Simulation summary

1. dissociation of MoO(acac)* into Mo(acac)* and O* on Mo(111), acac: acetylacetonate: rev-vdW-DF2 Mo-O distance in the transition state (breaking bond) 3.58 Å, magnitude of the transition state's imaginary frequency (rigid slab) 100 cm-1, net Bader charge on the adsorbate in the transition state -1.89 e, zero-point correction to the forward barrier -0.05 eV